DFT results

r²SCAN run on orthorhombic Cu₄TeSe₅ (Pmmn) finished: magnetic moment per atom = 0.0 μB/atom
r²SCAN run on orthorhombic Fe₂Al₂Si₃ (Cmcm) (remark: the magnetic order is undecided) finished: magnetic moment per atom = 0.0 μB/atom